Calculated properties

According to SG4, SrCaLa2Pt (P4/mmm) has a density of states N(E) averaged over approximately E_F ± 0.2 eV of 1.084 states/eV per atom.
According to HSE06, CaLaPdAu (Amm2) has a density of states N(E) averaged over approximately E_F ± 0.2 eV of 0.522 states/eV per atom and an average electron speed at the Fermi level of 4.847 10⁵ m/s.
At the PBEsol level, Mn2Ni9Sn (P-3m1, #164) shows a net spin moment of 0.8 μ_B/atom.
According to DD-RSH-CAM+SOC, BCl2O3RbZn2 (R32, #155) (at 3 gigapascals) has a theoretical E_g (direct) of 8.522 eV.
At the r2SCANh level, InO (I4/mmm) (+2% biaxial strain in the (001) plane, other dimensions held) shows a theoretical band gap E_g of 1.3 eV.
At the r2SCAN level, Br2Li5N (Immm, #71) shows an E_f of -1.2 eV/atom.
At the r2SCAN level, Li2Se4SnTh (P2/m, #10) (-3% biaxial (001) strain at constant perpendicular cell length) (remark: doubtful) shows a relative permittivity ε_r (electronic contribution, averaged over directions) of 8.325 and a directionally averaged long-wavelength refractive index of 2.885.
According to WC, Nb3Ti5 (P4/mmm, #123) (remark: doubtful: it includes the strain energy of another functional's geometry) has an E_f of 0.1 eV/atom.
At the r2SCAN level, Sr2IrZnC (P4/mmm) (on the lattice of Sr2IrAuC) shows a c-axis resistivity–mean free path product of 9.570 10⁻¹⁶ Ω m².
At the LDA level, S3SeTeZn5 (R3m, #160) shows an average volume per atom of 21 Å³ per atom.
According to PBEsol, Al2CoIr (Fm-3m, #225) has an average volume per atom of 12 Å³ per atom.
At the HISS+SOC level, Ga4PAsSb2 (P-4m2) shows a theoretical E_g (direct) of 0.895 eV and a harmonic mean of the directional hole effective masses of 0.129 m0.